DFT results

trigonal CdSb2 in P-3m1, trigonal, (0001) facet, t_film = 11.0 Å
functional: LDA
density of states within about 0.2 eV of the Fermi energy: 0.698 states/eV per atom

SrNiAgGe in P4/nmm, (100) surface, 7.9 Å film
functional: r²SCAN
density of states within about 0.2 eV of the Fermi energy: 0.458 states/eV per atom

monoclinic Pd5Ag2 in C2/c, monoclinic, (100) facet, t_film = 12.3 Å
functional: HSE06
density of states within about 0.2 eV of the Fermi energy: 0.780 states/eV per atom

FeCo4, thin (0001)-oriented layer, around 8 Å thick, {111} surface in the parent cubic setting, substitutional Pt on the outermost Co sites
functional: rev-vdW-DF2+SOC
density of states within about 0.2 eV of the Fermi energy: 1.013 states/eV per atom
largest local magnetic moment (spin contribution): 2.475 Bohr magnetons
largest magnitude of the atomic orbital moment μ_L: 0.096 Bohr magnetons

NbNiCuAl in F-43m, (110) surface, 10.6 Å film
functional: r2SCAN+rVV10
density of states within about 0.2 eV of the Fermi energy: 0.454 states/eV per atom

tetragonal Mn2AlSi in I4/mmm, tetragonal, (100) facet, t_film = 3.7 Å
functional: r2SCAN+rVV10
remark: doubtful
density of states within about 0.2 eV of the Fermi energy: 0.517 states/eV per atom
spin polarization near the Fermi level: -67.21 %

tetragonal Hf3TaFe4 in P4/mmm, tetragonal
functional: r2SCAN+rVV10
density of states within about 0.2 eV of the Fermi energy: 0.446 states/eV per atom
spin polarization near the Fermi level: 53.40 %
largest local magnetic moment (spin contribution): 1.266 Bohr magnetons

YMnPdSi2, thin (100)-oriented layer, t ≈ 8 Å, outermost Mn atoms replaced with Cu
functional: r²SCAN
density of states within about 0.2 eV of the Fermi energy: 0.450 states/eV per atom
spin polarization near the Fermi level: 2.64 %
largest local magnetic moment (spin contribution): 3.564 Bohr magnetons

tetragonal PdCuGa in I4mm, tetragonal, (100) facet, t_film = 6.2 Å
functional: PBEsol
density of states within about 0.2 eV of the Fermi energy: 0.467 states/eV per atom

Sc2W2C3 in C2/m, (001) surface, 5.2 Å film
functional: HSE06
density of states within about 0.2 eV of the Fermi energy: 0.348 states/eV per atom

tetragonal Ru2ZnAl3 in P4/mmm, tetragonal, (101) facet, t_film = 5.8 Å
functional: HISS+SOC
density of states within about 0.2 eV of the Fermi energy: 0.377 states/eV per atom

orthorhombic CaPtGa2 in Cmcm, orthorhombic, (001) facet, t_film = 13.8 Å
functional: BEEF-vdW
remark: doubtful
density of states within about 0.2 eV of the Fermi energy: 0.475 states/eV per atom

orthorhombic BaPd2Al5 in Immm, orthorhombic, (010) facet, t_film = 14.6 Å
functional: r²SCAN
density of states within about 0.2 eV of the Fermi energy: 0.357 states/eV per atom

YPt3As in I4mm, (100) surface, 10.0 Å film
functional: r²SCAN
density of states within about 0.2 eV of the Fermi energy: 0.578 states/eV per atom

tetragonal Ta8Sn in I4/mmm, tetragonal, (100) facet, t_film = 4.9 Å
functional: r²SCAN
density of states within about 0.2 eV of the Fermi energy: 0.715 states/eV per atom

orthorhombic Ca2Au3Al4Si2 in Cmmm, orthorhombic, (110) facet, t_film = 8.1 Å
functional: vdW-DF-cx
density of states within about 0.2 eV of the Fermi energy: 0.417 states/eV per atom

rhombohedral AlBiS2 in R-3m, rhombohedral, (11-20) facet, t_film = 8.7 Å
functional: PBEsol
density of states within about 0.2 eV of the Fermi energy: 0.222 states/eV per atom

rhombohedral Hf2VS6 in R-3, rhombohedral
functional: r2SCAN+rVV10
density of states within about 0.2 eV of the Fermi energy: 0.362 states/eV per atom
spin polarization near the Fermi level: 91.63 %
largest local magnetic moment (spin contribution): 1.193 Bohr magnetons

rhombohedral BaZn2Al in R-3m, rhombohedral, (11-20) facet, t_film = 4.4 Å
functional: GAM
density of states within about 0.2 eV of the Fermi energy: 0.532 states/eV per atom

TiV3 in Cmcm, (001) surface, 8.4 Å film
functional: vdW-DF-C09
density of states within about 0.2 eV of the Fermi energy: 1.559 states/eV per atom

tetragonal Au8Al in I4/mmm, tetragonal, (101) facet, t_film = 3.6 Å
functional: HSE06
remark: doubtful
density of states within about 0.2 eV of the Fermi energy: 0.360 states/eV per atom

tetragonal YRhBi2 in P4/nmm, tetragonal
functional: HSE06
density of states within about 0.2 eV of the Fermi energy: 0.511 states/eV per atom

Pd8Au3, thin (100)-oriented layer, around 8 Å thick, {510} surface in the parent cubic setting, substitutional Pt on the outermost Pd sites
functional: PBEsol
density of states within about 0.2 eV of the Fermi energy: 1.552 states/eV per atom

rhombohedral Sc2SbTe in R3m, rhombohedral
functional: PBEsol
density of states within about 0.2 eV of the Fermi energy: 0.662 states/eV per atom
Fermi velocity averaged over the Fermi surface: 3.007 10⁵ m/s